DFT results

Compound, Symmetry, Case, Functional, Remark, Isotropic ²⁷Al hyperfine coupling a [MHz], Axial ²⁷Al hyperfine coupling b (A∥ = a + 2b) [MHz]
wurtzite AlN, P63mc, "Ti on Al's site, charge -1, spin 1, about C3v symmetry, nucleus: Al with 4 N at 1.85 to 1.92 Å, 2.93 Å from the atom with the most spin, mean of 3 alike", PBEsol on HSE06 geometries, the isotropic part lacks core polarization, 9.97, 0.37